Calculated properties

We ran DFT (r2SCAN) on gold-197 Mössbauer spectra of AuGa2La [#63] and found that its quadrupole splitting (Au) is 0.19 mm/s, its field gradient Vzz (Au) is 1.74 ×10²¹ V/m² and its field gradient's asymmetry (Au) is 0.20.
We ran r2SCAN + spin-orbit coupling on IrNi [#129] and found that its orbital moments (spins along c, Ir) is 0.052 μB, its orbital moments (spins along a, Ni) is 0.038 μB and its orbital moments (spins along a, Ir) is 0.039 μB.
When pilsenite (Bi4Te3) (absolute temperature 300 K) is calculated with r2SCAN+rVV10, the four phonon percent of heat carrying phonons scattering is 14.
We ran DFT (r2SCAN) on Sc4Rh2PtGa [R-3m] and found that its field gradient Vzz (Pt) is -0.55 ×10²¹ V/m² and its field gradient's asymmetry (Pt) is 0.00.
When the Bi2O2Se(112)/Ag2MoO4(111) heterointerface is calculated with r2SCAN+rVV10 with HSE06 band edges, the conduction offset (film less substrate) is -1.60 eV.
We ran DFT (r2SCAN) on PdZr on an a-SiO2 substrate (remark: a learned potential made the glass) and found that its unrelaxed work of separation is 1.827 J/m².
We ran DFT (r2SCAN) on C14 VBe2 [P63/mmc] (remark: The state that began with all its spins parallel has moments of quite other sizes, and lies 0.43 meV per spin above this order in r2SCAN, which is far less than in the model. So its spins don't follow the model, and none of these values can be relied on) and found that its Curie Weiss temperature is 3.7 K.
When Sc2NiPtGa4 [Amm2] is calculated with DFT (r2SCAN), the field gradient Vzz (Pt) is 13.0 ×10²¹ V/m² and the field gradient's asymmetry (Pt) is 0.12.
We ran r2SCAN + spin-orbit coupling on CHf2Tl MAX phase (remark: The undoped crystal's own electrons and holes change the coefficient by 10 μV/K or more up to 10²¹ per cm³ at 300 K, up to 10²¹ at 600 K and up to 10²¹ at 900 K, and the second set's often at heavier doping and lower temperature too. Those values hang on the overlap, and on giving electrons and holes the same relaxation time. r2SCAN can close a real gap. HSE06 gives these bands no gap) and found that its undoped Seebeck coefficient (c, 600 K) is -2 μV/K.
We ran DFT (r2SCAN) on osmium-189 Mössbauer spectra of F6Na2Os [#162] and found that its quadrupole coupling (Os) is -32.78 mm/s, its field gradient Vzz (Os) is -46.0 ×10²¹ V/m² and its field gradient's asymmetry (Os) is 0.00.
When CuGaSTe [#24] is calculated with DFT (r2SCAN), the hole polaron mass is 0.48 m_e.
When an aluminum-on-zinc substitution (Al_Zn) in trirutile O6Ta2Zn (in the growth limit that most favours this defect) is calculated with r2SCAN with HSE06 band edges, the formation energy with Fermi level at valence band top (charge 0) is 0.87 eV.
When a native chlorine interstitial (Cl_i) in ClH2O6RbSe2Zn [#13] is calculated with r2SCAN with HSE06 band edges (remark: further charges may be stable), the transition level above valence band (+1/-1) is 1.84 eV and the transition level below conduction band (+1/-1) is 4.07 eV.
We ran DFT (r2SCAN) on MnNiPd6 [#123] and found that its energy above hull is 30 meV/atom, its states at Fermi level is 0.88 per eV per atom and its unenhanced Sommerfeld coefficient is 16.48 mJ/(mol K²).
When O12TeTl6 [#148] is calculated with HSE06 + spin-orbit coupling (remark: The holes are so heavy that they may hop rather than move in bands, which the calculation assumes), the undoped Seebeck coefficient (600 K) is -602 μV/K and the undoped Seebeck coefficient (900 K) is -390 μV/K.
When iridium-193 Mössbauer spectra of GaIrNi3 [#14] is calculated with DFT (r2SCAN), the quadrupole splitting (Ir) is 1.17 mm/s, the field gradient Vzz (Ir) is 7.03 ×10²¹ V/m² and the field gradient's asymmetry (Ir) is 0.71.